DFT results

[GGA-PBEsol] 2-atom Nb cluster on θ-TaN(0001) with a full layer of NH in the sites of the next N, unreacted with the surface (remark: the same calculation in r2SCAN+rVV10 missed its lab check; rests on an intact structure that is metastable against reacting with the surface; an idealized termination): heaped or upright form energy, taken relative to the flat-lying form = 2.59 eV
[GGA-PBEsol] Pd6 cluster adsorbed on clean ZrN(100), unreacted with the surface (remark: the same calculation in r2SCAN+rVV10 missed its lab check; the flat form isn't level): heaped or upright form energy, taken relative to the flat-lying form = -0.47 eV
[HSE06+D3(BJ)//r2SCAN+rVV10] Mg_6 cluster on Si(100)-(2×1) with H on both dimer atoms, one apiece, unreacted with the surface (remark: the same calculation in r2SCAN+rVV10 missed its lab check; a lower flat form between the capping groups may have been missed; a larger cell may hold a lower, longer shape; rests on an intact structure that is metastable against reacting with the surface): heaped or upright form energy, taken relative to the flat-lying form = -0.53 eV
[rev-vdW-DF2] a 3-atom In cluster on bare Ge(100), with buckled dimers (p(2×2)), unreacted with the surface (remark: the same calculation in r2SCAN+rVV10 missed its lab check; may include a change of the surface itself): heaped or upright form energy, taken relative to the flat-lying form = 1.02 eV